Calculated properties

At the DFT (PBEsol) level, BaCdOSe (P63mc) shows a bulk modulus of 51 GPa.
At the DFT (r2SCAN) level, V$_3$SnN (Pm$\bar{3}$m, #221) shows a volume of 12.9 Å³ per atom.
At the DFT (r2SCAN) level, NbMo$_4$ (Fmmm, #69) shows a volume of 16.1 Å³ per atom.
At the hybrid DFT (HSE06) level, SnSiGe2 (P-4m2) shows a calculated band gap of 0.62 eV.
At the DFT (PBEsol) level, Ti$_2$BC (Amm2, #38) shows a transverse speed of sound in a polycrystal of 6.481 km/s and an elastic Debye temperature of 997.8 K.
At the SG4 level, Sr$_2$AgGa (P4/mmm, #123) shows an energy of formation of -0.24 eV per atom.
At the HISS level, TaV$_3$Zn$_2$C$_2$ (P3m1, #156) shows a density of states within about 0.2 eV of the Fermi level of 0.158 states/eV per atom.
At the DFT (LDA) level, VRhCoZn (I-4m2) (at 20 GPa) shows a calculated band gap of 0.00 eV.